First-principles data

protonolysis reaction AlH(CH3)2 + CH3C(O)OH → Al(CH3C(O)O)(CH3)2 + H2 in the gas phase | ωB97M-V//ωB97X-D3(BJ) (remark: this method missed its lab check on activation energies) | activation enthalpy at 298 K (from separated reactants, singlet path): -112.8 kJ/mol
non-crystalline In–Ga–Zn oxide with [In]:[Ga]:[Zn] = 1:3:6, In atom (bonded to 4 O at 2.01 to 2.11 Å), pristine structure from quench run 7 | HSE06 on r2SCAN geometries (remark: such values missed their lab check, which had only other elements; a learned potential made the glass) | quadrupole coupling C_Q of ¹¹⁵In: -290 MHz
tetragonal (P42/nmc) ZrO2 with Sc on 12.5% of the cation sites and compensating vacancies on 3.12% of the O sites, clamped to the polar phase's (001) plane at -2% biaxial strain, in its own lowest orientation, one quasi-random Zr28Sc4O62 cell | r2SCAN+rVV10 (remark: not checked against measurements) | theoretical band gap (counting any defect levels): 4.43 eV
2H-AlN, Se_N, charge 0, spin 1/2, about Cs symmetry, nucleus: N with 4 Al at 1.86 to 1.90 Å, 1.88 Å from the atom with the most spin, mean of 2 alike | DFT-HSE06 | isotropic ¹⁴N hyperfine coupling a: 36.0 MHz | axial ¹⁴N hyperfine coupling b (A∥ = a + 2b): 2.20 MHz | quadrupole coupling eQVzz/h of ¹⁴N: -0.59 MHz | field-gradient asymmetry η: 0.06 | net spin on the atom (in its Voronoi cell): 0.057 electrons | net s spin on the atom (in its PAW sphere): 0.011 electrons